Q: What does LDA+U+SOC give for SnZn3Se4 (tin zinc selenide) [R3m]?
A: The calculated smallest direct gap is 0.867 eV.